Calculations on a titanium-on-zirconium substitution (site 2 of 2) in CaSc2Zr3N6 in P-1 (1 in every 9 substituted) with HSE06 (remark: doubtful: it includes the strain energy of another functional's geometry) yield a substitution energy of 0.62 eV.
Calculations on a silicon-on-aluminum substitution (site 2 of 6) in AgCu3Al6 in P3m1 (1 in every 18 substituted) with TM (remark: doubtful: it includes the strain energy of another functional's geometry) yield a substitution energy of 0.65 eV.